DFT results

Compound, Space group, Method, Result
Sc-Mn-Ni compound Sc₂Mn₃Ni, "P6₃/mmc, hexagonal", r2SCAN, average spin moment per Mn atom including induced moments 2.76 μB
Sr-La-Bi compound SrLa₃Bi₄, "P2/c, monoclinic", r2SCAN+rVV10, main component Vzz of the EFG tensor at Sr 0.23 ×10²¹ V/m²; (Vxx − Vyy)/Vzz at the Sr site 0.11; magnitude of e²qQ/h at the Sr site 1.73 MHz; highest ν_NQR(Sr) 0.288 MHz
C₁₂H₁₄O₆, "C222₁, orthorhombic", r2SCAN+rVV10 shifted to the HSE06 gap, refractive index n (λ → ∞) 1.68; high-frequency dielectric constant ε∞ 2.81; optical constant n at 589 nm 1.70; optical birefringence (λ → ∞) 0.068; birefringence at 589 nm 0.073; Abbe number 33
AgNi2CoF8, Cmmm, HSE06, max abs(m) in Co atomic spheres 2.70 μB; max abs(m) in Ni atomic spheres 1.74 μB; max abs(m) in Ag atomic spheres 0.58 μB
La-Co-Pt compound La₂CoPt, "Amm2, orthorhombic", r2SCAN, net magnetization 0.0 Bohr magnetons per atom
tantalum sulfide (Ta₃S₅), "P1, triclinic", r2SCAN, Ta 5d PDOS per atom integrated over occupied states 4.0; S 3p PDOS per atom integrated over occupied states 4.4; centre of gravity of the occupied S 3p states with respect to the Fermi energy -4.69 eV
yttrium phosphide (YP₂), "P2₁/c, monoclinic", r2SCAN, ΔHf -1.2 eV atom⁻¹
scandium hafnium phosphide (ScHf₄P₅), "R3̄m, rhombohedral", r2SCAN, cell volume per atom 18 Å³ per atom